strontium metatantalate (space group C2/m)
functional: MACE-MPA-0 (machine-learned potential)
heat of formation: -3.18 eV per atom

CsKPt2O4 (space group Amm2)
functional: GGA-PBEsol
remark: without LO-TO splitting
ω_max(Γ): 632 1/cm

Ni9Si2Sb (space group P4/mmm), neutral Sb-on-Si antisite, 48-atom cell
functional: r²SCAN
avg. 1NN radial relaxation around the defect (+ outward, − inward): 0.082 Å
maximum change in position of a host atom: 0.093 Å

Cs2Ga2As2O (space group C2/m), (110) surface plane, 7.6 Å thick layer
functional: r²SCAN
electron affinity χ: 1.44 eV

Sc3GeS2 (space group P-3m1)
functional: GGA-PBEsol
bulk modulus K: 95 GPa

CaIrSn (space group P4/nmm), (100) surface plane, 6.6 Å thick layer
functional: GGA-PBEsol
work function Φ: 3.33 eV

Ba2Ag3In6 (space group P-62m), (10-10) surface plane, 22.3 Å thick layer
functional: HSE
work function Φ: 3.01 eV

Hf2WIrO8 (space group Cmmm), neutral O self-interstitial (O_i), supercell of 24 atoms
functional: r²SCAN+D3(BJ)
calculated largest energy gap near the Fermi level: 1.177 eV
calculated gap between the highest occupied and lowest unoccupied levels: 1.177 eV

La4Ge3 (space group I-43d), Si dopant on a Ge site (Si_Ge), 1 in every 12 substituted
functional: GGA-PBEsol
substitutional energy: 0.42 eV

NaMn3O6 (space group C2/m)
functional: HSE
maximum atom-resolved spin moment: 3.005 μ_B

pentatantalum trisilicide (space group Fmmm), Pb dopant on a Ta site (Pb_Ta) (11-fold site), 1 in every 20 substituted
functional: PET-OMat-S (machine-learned potential)
substitutional energy: 4.29 eV

ScGa3Al3N7 (space group R3m)
functional: r²SCAN
a: 2.964 Å
c lattice constant: 50.69 Å

Ir3Pt (space group P4/mmm), (110) surface plane, 3.8 Å thick layer
functional: r²SCAN
mean nearest-neighbour distance: 2.592 Å
film thickness (nucleus to nucleus): 1.921 Å
minimum atomic pair distance r_min: 2.557 Å

In3Ga5Se4S4 (space group Pm)
functional: PET-OMat-S+D3(BJ) (machine-learned potential)
Hill-averaged shear modulus G_H: 18.21 GPa
polycrystalline Young's modulus (Hill): 45.60 GPa
VRH Poisson's ratio: 0.252

PtTe5, thin (100)-oriented layer, ca. 10 Å thick
functional: r²SCAN
DOS within ~0.2 eV of E_F: 0.582 states/eV per atom

MgB2F8 (space group C2/m), neutral F vacancy (V_F) (site 1 of 3), supercell of 33 atoms
functional: r²SCAN+D3(BJ)
M_tot per cell: 1 μ_B
maximum atom-resolved spin moment: 0.144 μ_B

BaMo3Te3 (space group P63/m), (0001) surface plane, 6.8 Å thick layer
functional: HSE
ionisation energy: 3.07 eV

Zr4CoNi (space group I422), (100) surface plane, 12.7 Å thick layer
functional: HSE
remark: doubtful: it includes the strain energy of another functional's geometry
surface energy per unit area: 1.92 J m⁻²

Ba3ScBi2O9 (space group P-3m1), Ge dopant on a Bi site (Ge_Bi), 1 in every 4 substituted
functional: DFT-LDA
DOS within ~0.4 eV of E_F: 0.078 states/eV per atom

BaCaPt2Ga2 (space group P-3m1), (11-20) surface plane, 8.8 Å thick layer
functional: r²SCAN
work function Φ: 3.01 eV

Sc4Ni8Pt8Zn3Au (space group Fmm2)
functional: HSE
remark: doubtful: it includes the strain energy of another functional's geometry
mixing enthalpy with respect to Imm2 ScNi2Pt2Au and Imm2 ScNi2Pt2Zn: -8.980 meV atom⁻¹

Ba4C4BrCl (space group C2)
functional: vdW-DF-cx
calculated E_gap: 0.00 eV

CaMg2Y3 (space group P4/mmm), (110) surface plane, 10.6 Å thick layer
functional: GGA-PBEsol
DOS within ~0.2 eV of E_F: 1.478 states/eV per atom

Cd2Zn4S3Se3 (space group P3m1), neutral Zn vacancy (site 4 of 4), 48-atom cell, from the pure elements
functional: r²SCAN
remark: doubtful
formation enthalpy: 3.53 eV

Ca5InGa2 (space group I4/mcm)
functional: GGA-PBEsol
elastic tensor component C33: 44.26 GPa
elastic tensor component C44: 24.60 GPa
VRH Poisson's ratio: 0.259

Ca4In2O (space group I41/amd), Pb dopant on a Ca site (Pb_Ca) (13-fold site), 1 in every 16 substituted
functional: MACE-MPA-0 (machine-learned potential)
substitutional energy: 0.76 eV

ZrTi2Re8Al (space group P3m1)
functional: OFR2
remark: doubtful: it includes the strain energy of another functional's geometry
heat of formation: -0.21 eV per atom

SbSeCl (space group C2/m), ultrathin sheet, 1 ML
functional: PET-MAD-S 1.6+D3(BJ) (machine-learned potential)
heat of formation: -0.57 eV per atom

lanthanum indium oxide (space group P63/mmc), (10-10) surface plane, 13.2 Å thick layer
functional: HSE
calculated E_gap: 3.48 eV

ordered WS1.5Se0.5 (space group Pc), ultrathin sheet, layer count 2
functional: HSE03
calculated smallest valence-to-conduction band gap at the same k-point: 1.794 eV

MgIr2O6 (space group P42/mnm), (001) surface plane, 18.5 Å thick layer
functional: DFT-LDA
remark: doubtful: it includes the strain energy of another functional's geometry
surface energy per unit area: 3.02 J m⁻²

ScFe2Al4 (space group I4/mmm), Ge dopant on an Al site (Ge_Al), 1 in every 16 substituted
functional: GGA-PBEsol
DOS within ~0.4 eV of E_F: 0.607 states/eV per atom
spin polarization P close to the Fermi level: -8.34 %
M_tot per cell: 12.58 μ_B
maximum atom-resolved spin moment: 1.625 μ_B